CaScCu2Ge2 in P-3m1, neutral Cu-on-Sc antisite, 24-atom cell by r2SCAN+SOC → average DOS within approximately ±0.4 eV of the Fermi level 0.370 states/eV per atom
CuAg3Mo2Te8 in F222 by r2SCAN+rVV10 → mean atomic volume 30.9 Å^3/atom
LiGaMn2O6 (lithium gallium manganese oxide) in R3, V_Li^{×}, 40-atom cell by r2SCAN → total spin magnetic moment of the cell 23 μ_B, maximum local spin moment 2.670 μ_B
In2MnTeO8(010) slab in Cmmm, 10.4 Å film by PBEsol → E_surf 0.51 J m-2
YBiO4 (yttrium bismuth oxide) in I4_1/amd by HSE06 → length of lattice vector a 7.299 Å, c lattice constant 6.964 Å, calculated density 6.478 g/cm3, mean nearest-neighbour distance 2.030 Å, average distance between Bi and its 4 nearest neighbours 1.977 Å
TaMo4Se10 (tantalum molybdenum selenide) in P1, Sb_Mo (site 3 of 4), 1 in 8 by BEEF-vdW → average DOS within approximately ±0.4 eV of the Fermi level 0.297 states/eV per atom
TlCuHfS3 (thallium copper hafnium sulfide) in Cmcm by PET-OMAD-S (machine-learned potential) → ΔEf -1.04 eV per atom
ordered Mg0.2Cd0.2Zn0.6O in Cm, V_Zn^{×} (site 2 of 3), 30-atom cell by r2SCAN → average outward displacement of the defect's nearest neighbors 0.229 Å, maximum host-atom displacement 0.244 Å